{"compound": "zinc blende gallium arsenide", "space_group": "F-43m, cubic", "system": "point defect Cr_Ga, neutral defect with 3 unpaired electrons", "method": "HSE06 (partly with r2SCAN force constants) + T-matrix", "remark": "not checked against measurements; leaves out scattering by the defect's spin or reorientation; rough, as its electronic state depends on the k-points; rough, as an atom is too loosely held to be harmonic", "lowest-lying phonon scattering resonance frequency, phase-shift derived, sharp or broad [THz]": 0.61}
{"compound": "carbon", "space_group": "Fd-3m, cubic", "system": "point defect As_i, defect charge +2, spin magnetic moment 1 μB", "method": "HSE06 (partly with r2SCAN force constants) + T-matrix", "remark": "not checked against measurements; leaves out scattering by the defect's spin or reorientation; from a small supercell, whose images affect the defect strongly", "lowest-lying phonon scattering resonance frequency, phase-shift derived, sharp or broad [THz]": 6.5}
{"compound": "4H-silicon carbide", "system": "point defect Li_C, 4H, C k site, +3 charge state, off-center Li, resembling a vacancy–interstitial pair", "method": "PBEsol (partly with r2SCAN force constants) + T-matrix", "remark": "not checked against measurements; the defect's scattering is probably a little low; a charged defect's resonance can depend on the cell's size; from a small supercell, whose images affect the defect strongly", "lowest-lying phonon scattering resonance frequency, phase-shift derived, sharp or broad [THz]": 3.2}
{"compound": "α-Al2O3", "space_group": "R-3c", "system": "Sb on Al's site, charge -2, Sb relaxed off the site", "method": "r2SCAN + T-matrix", "remark": "not checked against measurements; the defect's scattering is probably a little low; a charged defect's resonance can depend on the cell's size; the change in the bonds probably reaches beyond the atoms calculated", "lowest-lying phonon scattering resonance frequency, phase-shift derived, sharp or broad [THz]": 4.0}
{"compound": "zinc blende Ge0.5Si0.5", "system": "point defect Rh_Si, ordered structure, neutral charge state with 1 unpaired electron", "method": "HSE06 (partly with r2SCAN force constants) + T-matrix", "remark": "not checked against measurements; leaves out scattering by the defect's spin or reorientation; rough, as its electronic state depends on the k-points; the real, disordered material conducts heat much less well", "lowest-lying phonon scattering resonance frequency, phase-shift derived, sharp or broad [THz]": 1.2}
{"compound": "w-aluminum nitride", "system": "point defect Au_i, in the q = +1 charge state", "method": "PBEsol (partly with r2SCAN force constants) + T-matrix", "remark": "not checked against measurements; the defect's scattering is probably a little low; a charged defect's resonance can depend on the cell's size; rough, as an atom is too loosely held to be harmonic", "lowest-lying phonon scattering resonance frequency, phase-shift derived, sharp or broad [THz]": 0.85}
{"compound": "beta-Ga2O3", "space_group": "C2/m", "system": "H on O's site, threefold (two tetrahedral Ga neighbors) O site, charge +1", "method": "r2SCAN + T-matrix", "remark": "not checked against measurements; the defect's scattering is probably a little low; a charged defect's resonance can depend on the cell's size", "lowest-lying phonon scattering resonance frequency, phase-shift derived, sharp or broad [THz]": 5.4}
{"compound": "zinc-blende BP", "space_group": "F-43m", "system": "Ta on B's site, neutral, 2 unpaired electrons", "method": "HSE06 (partly with r2SCAN force constants) + T-matrix", "remark": "not checked against measurements; leaves out scattering by the defect's spin or reorientation; from a small supercell, whose images affect the defect strongly", "lowest-lying phonon scattering resonance frequency, phase-shift derived, sharp or broad [THz]": 2.4}
{"compound": "β-silicon nitride", "space_group": "P6_3/m, hexagonal", "system": "point defect In_Si, in the q = -1 charge state", "method": "PBEsol (partly with r2SCAN force constants) + T-matrix", "remark": "not checked against measurements; the defect's scattering is probably a little low; a charged defect's resonance can depend on the cell's size; this method makes the pure crystal's conductivity far too high", "lowest-lying phonon scattering resonance frequency, phase-shift derived, sharp or broad [THz]": 3.4}
{"compound": "rock salt magnesium oxide", "system": "point defect As_O, in the q = -1 charge state", "method": "PBEsol (partly with r2SCAN force constants) + T-matrix", "remark": "not checked against measurements; the defect's scattering is probably a little low; a charged defect's resonance can depend on the cell's size", "lowest-lying phonon scattering resonance frequency, phase-shift derived, sharp or broad [THz]": 4.5}
{"compound": "zinc-blende InP", "space_group": "F-43m", "system": "Sn on P's site, charge -1", "method": "PBEsol (partly with r2SCAN force constants) + T-matrix", "remark": "not checked against measurements; the defect's scattering is probably a little low; a charged defect's resonance can depend on the cell's size", "lowest-lying phonon scattering resonance frequency, phase-shift derived, sharp or broad [THz]": 1.4}
{"compound": "wurtzite BeO", "space_group": "P63mc", "system": "Hf on Be's site, charge +2", "method": "r2SCAN + T-matrix", "remark": "not checked against measurements; the defect's scattering is probably a little low; a charged defect's resonance can depend on the cell's size; rough, as an atom is too loosely held to be harmonic", "lowest-lying phonon scattering resonance frequency, phase-shift derived, sharp or broad [THz]": 1.6}
{"compound": "monoclinic hafnium oxide", "space_group": "P2_1/c, monoclinic", "system": "point defect Au_Hf, -3 charge state, Au relaxes to an interstitial-like position next to the vacated site", "method": "r2SCAN + T-matrix", "remark": "not checked against measurements; the defect's scattering is probably a little low; a charged defect's resonance can depend on the cell's size; the host's anharmonic force constants fit less well than usual", "lowest-lying phonon scattering resonance frequency, phase-shift derived, sharp or broad [THz]": 1.7}
{"compound": "diamond-cubic germanium", "system": "point defect Fe_i, +1 charge state with 3 unpaired e⁻", "method": "HSE06 (partly with r2SCAN force constants) + T-matrix", "remark": "not checked against measurements; leaves out scattering by the defect's spin or reorientation; rough, as its electronic state depends on the k-points; rough, as an atom is too loosely held to be harmonic", "lowest-lying phonon scattering resonance frequency, phase-shift derived, sharp or broad [THz]": 1.3}
{"compound": "wurtzite GaN", "space_group": "P63mc", "system": "interstitial O, charge -2", "method": "PBEsol (partly with r2SCAN force constants) + T-matrix", "remark": "not checked against measurements; the defect's scattering is probably a little low; a charged defect's resonance can depend on the cell's size", "lowest-lying phonon scattering resonance frequency, phase-shift derived, sharp or broad [THz]": 3.6}
{"compound": "cubic boron arsenide", "system": "point defect Mo_B, in the q = -1 charge state", "method": "PBEsol (partly with r2SCAN force constants) + T-matrix", "remark": "not checked against measurements; from a small supercell, whose images affect the defect strongly", "lowest-lying phonon scattering resonance frequency, phase-shift derived, sharp or broad [THz]": 2.8}